Relaxed structures from a DFT study of an O vacancy near the interface of Al2SiO5 on GaN(0001)

They can include metastable forms and reference structures, such as a clean host or a free molecule. Learned potentials proposed many of the starting structures, and made any amorphous part.

A periodic cell (Al30Ga75H4N75O75Si15, charge +1, net moment 1 μB), relaxed in r2SCAN:
274
Lattice="11.4785 0 0 -0.4415 11.47 0 0.5053 -0.5656 23.5528" pbc="T T T"
N 3.574 0.903 0.026
N 10.267 7.818 0.045
N 7.224 8.588 0.044
N 0.975 10.111 0.028
N 0.459 1.64 0.063
N 2.69 3.939 0.077
N 8.063 5.526 0.066
N 9.366 10.849 0.074
Ga 8.437 0.686 0.517
Ga 5.374 1.469 0.487
Ga 3.621 7.511 0.533
Ga 7.557 3.716 0.57
Ga 4.504 4.489 0.572
Ga 1.404 5.273 0.619
Ga 9.864 5.982 0.611
Ga 6.687 6.805 0.626
Ga 0.571 8.305 0.649
Ga 5.829 9.811 0.563
Ga 2.797 10.535 0.595
Ga 2.236 2.173 0.698
Ga 10.684 2.979 0.671
Ga 8.929 9.057 0.724
Ga -0.344 11.356 0.726
N 8.46 0.673 2.493
N 5.391 1.435 2.471
N 7.588 3.728 2.528
N 4.507 4.481 2.545
N 3.609 7.55 2.529
N 5.837 9.874 2.528
N 2.286 2.181 2.621
N 10.682 2.967 2.609
N 1.417 5.28 2.574
N 9.819 6.026 2.567
N 6.717 6.8 2.58
N 0.553 8.323 2.584
N 8.941 9.091 2.64
N 2.747 10.609 2.557
N -0.355 11.368 2.642
Ga 6.704 0.18 3.182
Ga 3.642 0.916 3.203
Ga 8.902 2.454 3.194
Ga 5.824 3.213 3.178
Ga 2.745 3.987 3.199
Ga 11.135 4.757 3.225
Ga 8.04 5.516 3.188
Ga 4.939 6.274 3.166
Ga 1.874 7.051 3.227
Ga 10.267 7.805 3.233
Ga 7.149 8.587 3.206
Ga 4.07 9.333 3.181
Ga 0.995 10.106 3.245
Ga 9.343 10.889 3.242
Ga 0.524 1.689 3.266
N 6.717 0.19 5.149
N 5.831 3.222 5.144
N 8.046 5.524 5.147
N 4.944 6.286 5.128
N 3.636 0.937 5.168
N 0.539 1.699 5.214
N 8.921 2.462 5.16
N 2.741 3.989 5.165
N 11.137 4.759 5.175
N 1.862 7.064 5.177
N 10.265 7.832 5.183
N 7.157 8.601 5.163
N 4.069 9.36 5.152
N 0.984 10.129 5.2
N 9.362 10.902 5.194
Ga 8.473 0.692 5.83
Ga 5.39 1.451 5.818
Ga 2.312 2.207 5.827
Ga 10.688 2.976 5.812
Ga 7.594 3.741 5.783
Ga 4.51 4.508 5.779
Ga 1.427 5.273 5.797
Ga 9.813 6.043 5.785
Ga 6.706 6.803 5.755
Ga 3.64 7.569 5.777
Ga 0.553 8.348 5.829
Ga 8.928 9.108 5.802
Ga 5.831 9.878 5.793
Ga 2.751 10.634 5.834
Ga 11.572 -0.078 5.857
N 7.598 3.755 7.749
N 4.509 4.517 7.744
N 9.822 6.062 7.738
N 6.701 6.815 7.708
N 3.646 7.578 7.729
N 11.571 -0.061 7.839
N 8.481 0.701 7.804
N 5.385 1.458 7.794
N 2.311 2.21 7.808
N 10.702 2.984 7.779
N 1.427 5.289 7.755
N 0.569 8.375 7.794
N 8.943 9.122 7.763
N 5.837 9.893 7.759
N 2.746 10.653 7.817
Ga 8.041 5.563 8.314
Ga 7.167 8.591 8.336
Ga 6.712 0.199 8.429
Ga 8.933 2.497 8.396
Ga 5.826 3.25 8.394
Ga 2.748 4.01 8.385
Ga 11.137 4.779 8.366
Ga 4.949 6.299 8.376
Ga 1.894 7.075 8.364
Ga 10.275 7.848 8.375
Ga 4.072 9.35 8.38
Ga 3.636 0.955 8.489
Ga 0.546 1.725 8.463
Ga 0.988 10.158 8.487
Ga 9.36 10.893 8.46
N 2.733 4.036 10.347
N 11.135 4.797 10.331
N 8.05 5.611 10.259
N 1.917 7.079 10.325
N 10.314 7.854 10.329
N 7.166 8.579 10.271
N 4.082 9.327 10.334
N 6.711 0.202 10.439
N 8.932 2.539 10.371
N 5.826 3.265 10.355
N 4.938 6.295 10.357
N 3.633 0.974 10.539
N 0.549 1.756 10.483
N 0.985 10.192 10.524
N 9.342 10.904 10.464
Ga 7.592 3.864 10.866
Ga 1.417 5.319 10.899
Ga 9.805 6.092 10.878
Ga 6.708 6.814 10.91
Ga 0.594 8.344 10.941
Ga 5.855 9.842 10.857
Ga 8.479 0.765 10.998
Ga 10.681 3.049 11.013
Ga 4.5 4.523 11.002
Ga 3.645 7.569 11.011
Ga 8.918 9.056 11.013
Ga 11.523 -0.015 11.128
Ga 5.408 1.508 11.097
Ga 2.323 2.31 11.063
Ga 2.817 10.601 11.101
H 8.848 8.684 12.491
O 7.558 4.07 12.714
O 9.713 5.811 12.73
O 1.097 8.11 12.739
O 5.938 9.39 12.73
O 4.185 4.435 12.812
O 1.188 5.504 12.806
O 6.581 6.615 12.807
O 3.406 10.159 12.809
O 8.445 1.202 12.889
O 5.733 1.747 12.932
O 10.953 3.259 12.948
O 11.133 0.503 12.988
O 2.122 2.798 13.078
O 3.757 7.322 13.098
Al 7.323 2.495 13.405
Al 11.083 4.962 13.427
Al 5.445 7.747 13.546
Al 0.549 1.977 13.626
Al 8.081 5.74 13.647
Al 2.182 6.66 13.772
Si 3.199 3.847 13.908
Al 9.57 0.295 13.953
O 8.07 10.229 14.038
Si 0.557 8.805 14.106
Si 6.462 10.062 14.117
O 10.501 9.049 14.225
Si 2.874 10.59 14.246
O 1.299 10.219 14.284
O 3.572 0.658 14.468
O 8.283 7.184 14.624
Al 5.104 1.478 14.652
Al 8.928 8.717 14.827
O 8.548 4.545 14.945
O 2.736 5.188 14.887
O 6.159 -0.245 14.975
O 6.806 2.356 15.044
O 3.942 2.984 15.061
O 1.112 7.53 15.054
O 5.874 8.783 15.053
O 11.117 5.238 15.211
O 0.745 1.722 15.275
O 9.614 0.858 15.543
O 3.462 9.899 15.68
Si 9.692 4.746 15.996
Al 11.554 6.689 16.429
O 8.888 9.44 16.369
Al 5.233 10.067 16.38
Al 1.021 0.709 16.579
Si 6.586 2.446 16.637
O 5.151 1.648 16.659
Al 3.474 2.424 16.809
O 10.097 3.342 16.77
Al 2.823 5.014 16.844
O 0.758 10.457 16.756
O 1.825 3.444 16.948
O 9.723 6.061 16.979
Al 9.444 1.446 17.13
O 2.682 0.862 17.244
O 6.63 3.913 17.231
Al 2.686 10.543 17.244
O 1.512 6.131 17.32
O 11.189 8.074 17.415
O 7.649 1.524 17.474
Al 0.241 3.184 17.603
O 3.932 6.614 17.576
O 6.626 9.889 17.645
O 4.014 3.911 17.718
O 6.743 6.729 17.742
Si 8.282 9.661 17.799
O 11.325 1.344 17.876
Si 0.412 9.373 17.936
O 4.33 10.556 17.899
Al 8.461 6.651 18.233
O 2.049 9.019 18.154
O 9.322 -0.281 18.314
Al 2.431 7.274 18.393
Si 5.337 6.864 18.491
Al 5.553 4.077 18.601
O 8.573 8.373 18.726
O 11.317 4.049 19.052
Al 5.495 10.024 19.137
O 11.268 10.197 19.139
O 9.179 2.449 19.172
O 4.982 8.275 19.214
Al 10.753 0.134 19.268
O 8.815 5.207 19.254
Al 7.527 1.67 19.351
O 5.339 5.571 19.535
O 6.184 2.769 19.596
Si 9.77 3.976 19.563
O 7.033 0.019 19.891
O 2.072 6.883 19.989
O 10.668 0.863 20.922
O 5.304 9.989 21.023
O 10.122 3.676 21.188
O 1.724 -0.412 21.284
O 7.709 1.956 21.252
O 1.416 2.529 21.293
O 2.312 4.693 21.303
O 9.356 7.267 21.283
O 6.334 7.474 21.333
O 2.889 8.976 21.34
O 7.997 9.809 21.281
O 4.607 2.586 21.389
O 0.238 5.975 21.428
O 0.208 8.607 21.425
Si 6.712 10.752 21.441
Si 6.24 2.906 21.491
O 6.682 4.45 21.457
Al 5.656 5.851 21.51
Si 2.413 6.325 21.464
O 4.041 6.654 21.486
Al 4.581 8.414 21.533
Al 9.448 2.062 21.629
Al 0.449 4.189 21.563
Al 7.909 8.104 21.707
Al 0.836 0.959 21.765
Al 3.046 3.176 21.786
Si 10.846 7.273 21.838
Si 1.492 9.551 21.806
H 4.024 0.339 22.559
H 8.524 4.971 22.598
H 9.882 10.209 22.608
N 7.159 -0.368 23.213
N 2.296 6.497 23.349
N 6.322 2.659 23.381
N 9.451 1.9 23.478
N 11.67 4.136 23.496
N 5.467 5.692 23.518
N 4.611 8.719 23.484

A periodic cell (Al30Ga75H4N75O75Si15, charge +2), relaxed in HSE06:
274
Lattice="11.4785 0 0 -0.4415 11.47 0 0.5053 -0.5656 23.5528" pbc="T T T"
N 3.57 0.919 0.043
N 0.973 10.128 0.047
N 0.457 1.655 0.073
N 2.689 3.953 0.095
N 8.06 5.541 0.081
N 10.266 7.834 0.065
N 7.221 8.6 0.063
N 9.362 10.863 0.087
Ga 8.436 0.706 0.508
Ga 5.371 1.483 0.489
Ga 3.618 7.526 0.535
Ga 7.559 3.728 0.564
Ga 4.503 4.502 0.578
Ga 1.407 5.291 0.627
Ga 9.859 6 0.623
Ga 6.682 6.817 0.635
Ga 5.828 9.827 0.567
Ga 2.794 10.553 0.605
Ga 2.232 2.188 0.706
Ga 10.678 2.992 0.667
Ga 0.57 8.322 0.659
Ga 8.926 9.073 0.733
Ga -0.349 11.373 0.732
N 8.458 0.69 2.493
N 5.39 1.449 2.479
N 7.588 3.74 2.531
N 3.607 7.567 2.538
N 5.835 9.889 2.536
N 2.284 2.196 2.632
N 10.679 2.981 2.611
N 4.506 4.495 2.555
N 1.417 5.296 2.586
N 9.817 6.042 2.581
N 6.715 6.814 2.592
N 0.551 8.34 2.597
N 2.745 10.624 2.569
N 8.939 9.107 2.651
N -0.357 11.384 2.652
Ga 6.703 0.195 3.18
Ga 3.64 0.932 3.205
Ga 8.901 2.469 3.191
Ga 5.824 3.227 3.176
Ga 2.744 4.002 3.2
Ga 11.134 4.77 3.223
Ga 8.038 5.528 3.187
Ga 4.936 6.289 3.166
Ga 1.873 7.067 3.229
Ga 10.265 7.822 3.236
Ga 7.146 8.602 3.206
Ga 4.069 9.348 3.181
Ga 0.993 10.122 3.248
Ga 9.34 10.906 3.24
Ga 0.521 1.705 3.265
N 5.83 3.235 5.147
N 8.044 5.537 5.149
N 4.942 6.301 5.131
N 6.715 0.205 5.152
N 3.635 0.952 5.175
N 0.538 1.714 5.217
N 8.92 2.476 5.161
N 2.74 4.004 5.17
N 11.135 4.772 5.177
N 1.861 7.079 5.182
N 10.264 7.847 5.189
N 7.154 8.616 5.167
N 4.067 9.376 5.159
N 0.984 10.146 5.207
N 9.36 10.918 5.197
Ga 6.704 6.817 5.748
Ga 8.471 0.707 5.823
Ga 5.389 1.465 5.814
Ga 2.311 2.222 5.821
Ga 10.687 2.99 5.806
Ga 7.593 3.755 5.777
Ga 4.511 4.523 5.774
Ga 1.425 5.288 5.79
Ga 9.811 6.056 5.778
Ga 3.64 7.583 5.772
Ga 0.552 8.363 5.824
Ga 8.926 9.123 5.794
Ga 5.83 9.893 5.788
Ga 2.751 10.65 5.832
Ga 11.57 -0.062 5.851
N 7.598 3.767 7.745
N 4.511 4.531 7.741
N 9.822 6.074 7.732
N 6.702 6.828 7.704
N 3.646 7.592 7.726
N 11.572 -0.045 7.836
N 8.479 0.716 7.799
N 5.382 1.471 7.794
N 2.312 2.224 7.807
N 10.703 2.996 7.775
N 1.426 5.303 7.75
N 0.57 8.391 7.792
N 8.941 9.135 7.758
N 5.835 9.907 7.757
N 2.746 10.669 7.822
Ga 8.04 5.576 8.303
Ga 7.165 8.603 8.326
Ga 6.711 0.211 8.419
Ga 0.547 1.74 8.449
Ga 8.932 2.512 8.385
Ga 5.827 3.263 8.386
Ga 2.749 4.028 8.37
Ga 11.136 4.793 8.353
Ga 4.949 6.314 8.365
Ga 1.894 7.089 8.352
Ga 10.274 7.859 8.361
Ga 4.072 9.361 8.371
Ga 9.358 10.907 8.441
Ga 3.635 0.972 8.482
Ga 0.986 10.172 8.475
N 8.05 5.62 10.247
N 5.826 3.276 10.345
N 2.733 4.055 10.329
N 11.136 4.808 10.316
N 4.938 6.311 10.345
N 1.918 7.093 10.312
N 10.317 7.865 10.313
N 7.163 8.591 10.26
N 4.081 9.339 10.324
N 6.707 0.212 10.427
N 8.936 2.551 10.357
N 9.337 10.921 10.44
N 3.629 0.992 10.534
N 0.556 1.77 10.469
N 0.981 10.209 10.512
Ga 5.854 9.851 10.849
Ga 7.594 3.873 10.858
Ga 1.414 5.334 10.883
Ga 9.806 6.102 10.864
Ga 6.712 6.824 10.897
Ga 0.593 8.355 10.929
Ga 8.475 0.779 10.977
Ga 2.324 2.335 11.041
Ga 10.684 3.062 10.999
Ga 4.502 4.538 10.985
Ga 3.643 7.58 10.999
Ga 8.919 9.069 10.987
Ga 11.514 0 11.095
Ga 5.411 1.521 11.093
Ga 2.816 10.613 11.085
H 8.872 8.713 12.473
O 7.565 4.068 12.702
O 9.717 5.807 12.709
O 1.098 8.116 12.717
O 5.932 9.394 12.718
O 4.171 4.423 12.786
O 1.188 5.505 12.783
O 6.577 6.616 12.786
O 3.391 10.175 12.789
O 8.452 1.208 12.859
O 5.746 1.75 12.924
O 10.966 3.265 12.924
O 11.138 0.509 12.95
O 2.127 2.778 13.041
O 3.761 7.324 13.062
Al 7.332 2.497 13.402
Al 11.084 4.967 13.416
Al 5.45 7.75 13.529
Al 0.544 1.979 13.61
Al 8.089 5.743 13.633
Al 2.188 6.65 13.753
Al 9.571 0.293 13.92
Si 3.198 3.836 13.889
O 8.071 10.231 14.003
Si 0.567 8.798 14.093
Si 6.467 10.055 14.108
O 10.511 9.041 14.209
Si 2.882 10.591 14.239
O 1.311 10.207 14.279
O 3.589 0.655 14.454
O 8.28 7.198 14.584
Al 5.117 1.479 14.651
Al 8.935 8.719 14.805
O 8.562 4.557 14.928
O 2.734 5.176 14.859
O 6.171 -0.253 14.964
O 6.817 2.356 15.039
O 3.938 2.978 15.042
O 1.121 7.517 15.024
O 5.875 8.778 15.031
O 0.755 1.708 15.249
O 11.12 5.239 15.196
O 9.614 0.869 15.499
O 3.475 9.903 15.666
Si 9.7 4.75 15.986
O 8.866 9.454 16.335
Al 0.084 6.692 16.417
Al 5.24 10.071 16.372
Al 1.045 0.727 16.573
O 5.165 1.655 16.641
Si 6.597 2.456 16.634
Al 3.485 2.429 16.798
O 10.094 3.344 16.759
Al 2.82 5.009 16.841
O 0.787 10.477 16.752
O 1.82 3.44 16.936
O 9.732 6.066 16.962
Al 9.453 1.413 17.095
O 2.701 0.872 17.235
O 6.619 3.918 17.228
Al 2.696 10.548 17.233
O 1.521 6.137 17.308
O 11.202 8.097 17.368
O 7.675 1.557 17.481
Al 11.712 3.189 17.594
O 3.937 6.611 17.576
O 6.63 9.897 17.636
O 4.011 3.911 17.705
O 6.748 6.723 17.751
Si 8.285 9.664 17.773
O 11.32 1.349 17.853
Si 0.427 9.382 17.918
O 4.338 10.555 17.887
O 2.056 9.018 18.139
Al 8.468 6.655 18.224
O 9.337 -0.276 18.28
Al 2.441 7.275 18.391
Si 5.34 6.864 18.492
Al 5.547 4.083 18.601
O 8.588 8.379 18.694
O 11.318 4.053 19.037
Al 5.501 10.023 19.131
O 11.278 10.206 19.117
O 9.179 2.464 19.244
O 8.838 5.226 19.25
O 4.992 8.278 19.203
Al 10.758 0.138 19.256
Al 7.525 1.688 19.365
O 5.331 5.575 19.537
O 6.176 2.78 19.603
Si 9.785 3.995 19.571
O 7.045 0.024 19.897
O 2.08 6.891 19.987
O 10.678 0.874 20.909
O 5.302 9.995 21.017
O 10.146 3.71 21.198
O 1.724 -0.399 21.303
O 7.69 1.966 21.269
O 1.418 2.549 21.32
O 2.308 4.71 21.328
O 9.361 7.279 21.309
O 7.989 9.809 21.296
O 4.604 2.603 21.404
O 6.326 7.484 21.354
O 0.201 8.631 21.449
O 2.88 8.979 21.366
Si 6.708 10.754 21.442
Si 6.233 2.92 21.5
O 6.667 4.464 21.47
Al 5.642 5.864 21.52
O 0.274 6.01 21.46
Si 2.395 6.345 21.473
O 4.029 6.668 21.503
Al 9.447 2.088 21.592
Al 0.458 4.21 21.598
Al 4.576 8.426 21.552
Al 7.904 8.107 21.726
Al 0.834 0.975 21.771
Al 3.046 3.194 21.803
Si 1.49 9.567 21.826
Si 10.851 7.295 21.86
H 4.016 0.356 22.578
H 8.521 4.992 22.615
H 9.883 10.219 22.623
N 7.155 -0.358 23.218
N 6.319 2.673 23.395
N 2.296 6.514 23.368
N 9.45 1.917 23.459
N 11.669 4.157 23.521
N 5.463 5.707 23.535
N 4.608 8.738 23.501

A periodic cell (Al30Ga75H4N75O75Si15, charge +2), relaxed in HSE06:
274
Lattice="11.4785 0 0 -0.4415 11.47 0 0.5053 -0.5656 23.5528" pbc="T T T"
N 3.573 0.915 0.041
N 0.975 10.123 0.047
N 0.458 1.65 0.07
N 2.69 3.949 0.093
N 8.063 5.536 0.081
N 10.268 7.829 0.064
N 7.223 8.597 0.06
N 9.366 10.86 0.089
Ga 8.438 0.698 0.516
Ga 5.373 1.482 0.489
Ga 3.62 7.524 0.536
Ga 7.559 3.726 0.571
Ga 4.505 4.498 0.575
Ga 1.407 5.286 0.624
Ga 9.861 5.996 0.623
Ga 6.686 6.814 0.635
Ga 5.83 9.822 0.568
Ga 2.796 10.549 0.605
Ga 2.234 2.183 0.705
Ga 10.685 2.988 0.672
Ga 0.572 8.318 0.658
Ga 8.929 9.069 0.732
Ga -0.345 11.369 0.733
N 8.463 0.685 2.498
N 5.394 1.444 2.478
N 7.593 3.736 2.535
N 3.612 7.562 2.538
N 5.841 9.884 2.535
N 2.289 2.19 2.631
N 10.687 2.976 2.614
N 4.511 4.489 2.553
N 1.421 5.291 2.582
N 9.823 6.036 2.581
N 6.721 6.809 2.591
N 0.557 8.335 2.595
N 2.75 10.62 2.569
N 8.944 9.102 2.651
N -0.35 11.379 2.653
Ga 6.707 0.19 3.183
Ga 3.645 0.926 3.208
Ga 8.908 2.464 3.193
Ga 5.828 3.221 3.176
Ga 2.748 3.997 3.198
Ga 11.142 4.766 3.225
Ga 8.044 5.525 3.189
Ga 4.941 6.284 3.166
Ga 1.877 7.061 3.228
Ga 10.273 7.817 3.236
Ga 7.152 8.597 3.207
Ga 4.074 9.344 3.181
Ga 9.347 10.9 3.242
Ga 0.528 1.7 3.268
Ga 1 10.116 3.251
N 5.837 3.226 5.145
N 4.949 6.295 5.131
N 6.722 0.197 5.154
N 3.642 0.944 5.178
N 0.546 1.709 5.218
N 8.931 2.469 5.162
N 2.745 3.998 5.169
N 11.148 4.767 5.178
N 8.053 5.531 5.151
N 1.868 7.073 5.18
N 10.275 7.842 5.189
N 7.162 8.61 5.167
N 4.075 9.372 5.156
N 0.993 10.138 5.21
N 9.369 10.912 5.197
Ga 6.712 6.811 5.749
Ga 8.478 0.7 5.822
Ga 5.396 1.457 5.818
Ga 2.319 2.217 5.825
Ga 10.698 2.987 5.809
Ga 7.6 3.745 5.771
Ga 4.517 4.514 5.769
Ga 1.436 5.285 5.798
Ga 9.824 6.05 5.775
Ga 3.645 7.581 5.769
Ga 0.563 8.355 5.831
Ga 8.935 9.116 5.793
Ga 5.837 9.884 5.793
Ga 2.761 10.641 5.839
Ga 11.581 -0.067 5.851
N 7.607 3.75 7.736
N 4.518 4.517 7.731
N 9.84 6.067 7.727
N 6.713 6.819 7.707
N 3.653 7.594 7.716
N 11.585 -0.048 7.834
N 8.485 0.707 7.796
N 5.391 1.459 7.798
N 2.321 2.217 7.811
N 10.718 2.996 7.78
N 1.442 5.303 7.76
N 0.585 8.383 7.8
N 8.955 9.129 7.755
N 5.845 9.894 7.762
N 2.76 10.656 7.83
Ga 8.06 5.557 8.28
Ga 4.942 6.306 8.346
Ga 7.181 8.598 8.325
Ga 6.718 0.197 8.423
Ga 8.946 2.501 8.378
Ga 5.835 3.255 8.382
Ga 2.759 4.021 8.377
Ga 11.154 4.793 8.364
Ga 1.918 7.088 8.378
Ga 10.287 7.853 8.359
Ga 4.086 9.347 8.397
Ga 9.371 10.904 8.432
Ga 3.641 0.961 8.486
Ga 0.557 1.736 8.454
Ga 0.996 10.167 8.48
N 8.08 5.585 10.217
N 8.957 2.534 10.348
N 5.838 3.263 10.345
N 2.745 4.047 10.334
N 11.156 4.816 10.337
N 4.924 6.298 10.3
N 1.96 7.1 10.338
N 10.327 7.861 10.311
N 7.192 8.576 10.27
N 6.715 0.192 10.432
N 4.104 9.326 10.354
N 9.352 10.925 10.422
N 3.629 0.977 10.535
N 0.562 1.77 10.481
N 0.986 10.207 10.513
Ga 7.613 3.846 10.839
Ga 6.708 6.783 10.794
Ga 1.446 5.343 10.902
Ga 9.813 6.104 10.858
Ga 0.611 8.349 10.928
Ga 5.875 9.826 10.883
Ga 8.484 0.767 10.964
Ga 2.333 2.33 11.047
Ga 10.694 3.067 11.004
Ga 4.519 4.54 10.985
Ga 8.945 9.077 10.977
Ga 11.52 0 11.097
Ga 5.409 1.505 11.077
Ga 3.697 7.572 11.102
Ga 2.823 10.595 11.099
H 9.003 8.87 12.494
O 6.523 6.37 12.605
O 7.64 3.99 12.691
O 9.701 5.867 12.732
O 1.066 8.104 12.712
O 4.17 4.387 12.782
O 1.24 5.517 12.811
O 6.021 9.351 12.753
O 3.331 10.133 12.815
O 8.417 1.179 12.851
O 5.701 1.725 12.917
O 10.96 3.305 12.937
O 11.111 0.52 12.967
O 2.111 2.775 13.045
O 3.902 7.298 13.103
Al 7.284 2.447 13.385
Al 11.106 5.02 13.408
Al 8.019 5.695 13.519
Al 0.525 1.999 13.617
Al 5.85 7.647 13.646
Al 2.328 6.629 13.782
Al 9.541 0.331 13.94
Si 3.195 3.817 13.889
Si 0.547 8.695 14.119
Si 6.439 10.102 14.137
O 8.063 10.263 14.066
O 7.745 7.365 14.326
O 1.208 10.155 14.296
Si 2.793 10.563 14.253
O 3.506 0.635 14.435
O 10.476 8.63 14.377
Al 5.055 1.449 14.643
Al 8.805 8.673 14.784
O 8.493 4.741 14.95
O 2.777 5.155 14.88
O 6.118 -0.193 14.951
O 6.792 2.378 15.029
O 3.922 2.946 15.037
O 1.25 7.491 15.04
O 5.848 8.877 15.111
O 11.094 5.304 15.188
O 0.717 1.729 15.262
O 9.583 0.896 15.522
O 3.418 9.931 15.691
Si 9.668 4.825 15.979
O 8.785 9.32 16.35
Al 0.113 6.734 16.395
Al 5.199 10.105 16.384
Al 1.02 0.741 16.58
O 5.133 1.646 16.638
Si 6.563 2.449 16.621
O 10.066 3.405 16.713
Al 3.463 2.438 16.803
O 0.764 10.495 16.778
O 1.813 3.457 16.916
Al 2.82 5.021 16.852
O 9.687 6.149 16.938
Al 9.417 1.444 17.125
O 6.597 3.91 17.223
O 2.672 0.892 17.25
O 1.513 6.14 17.321
Al 2.67 10.571 17.258
O 11.217 8.105 17.388
O 7.628 1.538 17.472
Al 11.69 3.212 17.538
O 3.926 6.619 17.587
O 3.999 3.913 17.713
O 6.604 9.924 17.659
O 11.291 1.372 17.841
O 6.738 6.74 17.751
Si 8.248 9.651 17.788
Si 0.419 9.397 17.945
O 4.313 10.577 17.909
Al 8.454 6.675 18.247
O 2.047 9.038 18.169
O 9.331 -0.291 18.252
Al 2.428 7.287 18.401
Si 5.331 6.874 18.498
Al 5.539 4.087 18.602
O 8.556 8.393 18.746
O 11.308 4.058 18.994
O 9.174 2.457 19.149
Al 5.482 10.035 19.143
O 11.26 10.22 19.138
Al 10.735 0.152 19.247
O 8.834 5.218 19.23
O 4.978 8.285 19.215
Al 7.515 1.693 19.357
Si 9.782 3.982 19.535
O 5.333 5.58 19.536
O 6.173 2.789 19.607
O 7.044 0.037 19.913
O 2.075 6.894 19.997
O 10.667 0.881 20.905
O 5.302 10 21.025
O 10.145 3.686 21.16
O 1.72 -0.404 21.305
O 7.714 1.996 21.25
O 1.417 2.546 21.316
O 2.306 4.707 21.326
O 9.36 7.275 21.307
O 7.993 9.813 21.303
O 4.609 2.613 21.406
O 6.326 7.488 21.352
O 0.205 8.621 21.449
O 2.884 8.982 21.367
Si 6.71 10.755 21.449
Si 6.24 2.93 21.495
O 6.674 4.474 21.47
Al 5.645 5.868 21.523
O 0.259 5.996 21.454
Si 2.401 6.341 21.476
O 4.032 6.667 21.503
Al 4.577 8.426 21.549
Al 9.454 2.084 21.621
Al 0.455 4.203 21.592
Al 7.906 8.11 21.722
Al 0.831 0.971 21.766
Al 3.046 3.192 21.801
Si 1.49 9.562 21.826
Si 10.849 7.287 21.857
H 4.02 0.35 22.576
H 8.522 4.986 22.614
H 9.884 10.216 22.625
N 7.159 -0.357 23.221
N 6.325 2.671 23.39
N 2.297 6.51 23.365
N 9.453 1.913 23.474
N 11.666 4.15 23.515
N 5.465 5.704 23.535
N 4.611 8.735 23.501
